DFT results

compound  case  functional  remark  diagonal component of the surface stress tensor along the 7.55 Å cell edge (tension positive) [N/m]  diagonal component of the surface stress tensor perpendicular to the 7.55 Å lattice vector (tension taken as positive) [N/m]  absolute in-plane shear surface stress parallel to the 7.55 Å cell edge [N/m]
free-standing slab model of the anatase (I41/amd) TiO2 (100) surface containing 8 cation layers  2×1 periodicity, peroxide formed by adding 3 O to each face per 72 Å² cell  r²SCAN+rVV10  not checked against measurements  0.82  0.11  0.00